monoclinic W3As5Br (C2/m), short dopant–dopant distance
functional: MACE-MPA-0 (machine-learned potential)
binding energy Eb of the defect pair (negative for attraction): -0.322 eV

Cr15Sb (I41/amd), far pair
functional: DFT (r2SCAN)
remark: doubtful: the cell, or its vacuum, may be too small for this result
binding energy Eb of the defect pair (negative for attraction): 0.379 eV

rhombohedral Cd4Zn4SeO7 (R3m), widely separated impurity pair
functional: MACE-MPA-0 (machine-learned potential)
binding energy Eb of the defect pair (negative for attraction): -0.928 eV

orthorhombic intermetallic Ca10InHg5 (Cmmm), short dopant–dopant distance
functional: PET-OMat-S (machine-learned potential)
binding energy Eb of the defect pair (negative for attraction): -0.015 eV

triclinic intermetallic Zr7TiCo4 (P1), intermediate pair
functional: rev-vdW-DF2
remark: doubtful: it includes the strain energy of another functional's geometry
binding energy Eb of the defect pair (negative for attraction): -0.038 eV

monoclinic Be6Cd2Zn4Te11Br (Cm), intermediate pair
functional: PET-OMat-S (machine-learned potential)
binding energy Eb of the defect pair (negative for attraction): 0.161 eV

triclinic Cu2As2ClF9 (P1), short dopant–dopant distance
functional: DFT (LDA)
remark: not the ground state; doubtful: it includes the strain energy of another functional's geometry
binding energy Eb of the defect pair (negative for attraction): 0.066 eV

orthorhombic intermetallic Ti2Ir13Rh (Amm2), widely separated impurity pair
functional: OFR2
remark: doubtful: it includes the strain energy of another functional's geometry
binding energy Eb of the defect pair (negative for attraction): 0.057 eV

monoclinic scandium tungsten silicide Sc7WSi16 (Cc), widely separated impurity pair
functional: hybrid DFT (HSE06)
remark: doubtful: it includes the strain energy of another functional's geometry
binding energy Eb of the defect pair (negative for attraction): 0.040 eV

tetragonal Ca2La2Ag8Si7Ge (I4/mmm), short dopant–dopant distance
functional: HISS
remark: doubtful: it includes the strain energy of another functional's geometry
binding energy Eb of the defect pair (negative for attraction): -0.023 eV

orthorhombic intermetallic Ru2Zn11In (Pmma), intermediate pair
functional: PET-OMAD-S (machine-learned potential)
binding energy Eb of the defect pair (negative for attraction): -0.103 eV

Ta4CdRh11 (Ama2), far pair
functional: DFT (r2SCAN)
remark: doubtful
binding energy Eb of the defect pair (negative for attraction): 0.056 eV

monoclinic intermetallic Pt8GaCu7 (P2/m), widely separated impurity pair
functional: DFT (PBEsol)
remark: doubtful: the cell, or its vacuum, may be too small for this result
binding energy Eb of the defect pair (negative for attraction): 0.084 eV

CaLa13Zr2 (Amm2), close pair
functional: DFT (PBEsol)
remark: doubtful
binding energy Eb of the defect pair (negative for attraction): 0.024 eV

tetragonal Sr3Hf3HO8 (I4/mcm), intermediate pair
functional: DFT (PBEsol)
remark: doubtful: the cell's symmetry or starting geometry may have kept it from a lower structure
binding energy Eb of the defect pair (negative for attraction): -0.467 eV

monoclinic intermetallic Ru4BeSn7 (Cm), intermediate pair
functional: DFT (r2SCAN)
remark: doubtful
binding energy Eb of the defect pair (negative for attraction): -0.357 eV

monoclinic In4Ga4Te7I (Cm), short dopant–dopant distance
functional: DFT (PBEsol)
remark: doubtful
binding energy Eb of the defect pair (negative for attraction): -0.037 eV

monoclinic chromium iron germanide CrFe8Ge3 (C2), widely separated impurity pair
functional: MACE-MPA-0 (machine-learned potential)
remark: doubtful: the cell, or its vacuum, may be too small for this result
binding energy Eb of the defect pair (negative for attraction): 0.001 eV

orthorhombic magnesium palladium gold phosphide Mg4Pd9AuP4 (Cmmm), intermediate pair
functional: PET-MAD-S 1.6 (machine-learned potential)
binding energy Eb of the defect pair (negative for attraction): -0.016 eV

orthorhombic intermetallic Ir4ZnSn7 (Immm), short dopant–dopant distance
functional: DFT (r2SCAN)
remark: doubtful
binding energy Eb of the defect pair (negative for attraction): 0.215 eV

triclinic YSc6InSiN7 (P1), short dopant–dopant distance
functional: r2SCAN+D3(BJ)-ATM
remark: doubtful: it includes the strain energy of another functional's geometry
binding energy Eb of the defect pair (negative for attraction): -4.296 eV

triclinic magnesium silver silicide Mg7AgSi4 (P-1), short dopant–dopant distance
functional: HSEsol
remark: doubtful: it includes the strain energy of another functional's geometry
binding energy Eb of the defect pair (negative for attraction): 0.093 eV

monoclinic Sc8S4AsSe7 (C2), short dopant–dopant distance
functional: r2SCAN+SOC
remark: doubtful: it includes the strain energy of another functional's geometry
binding energy Eb of the defect pair (negative for attraction): -1.177 eV

monoclinic Zr2Pt4S6AsSe5 (Cm), short dopant–dopant distance
functional: r2SCAN+D3(BJ)
remark: doubtful: the result may have an error that comes from the set-up or the analysis
binding energy Eb of the defect pair (negative for attraction): -0.233 eV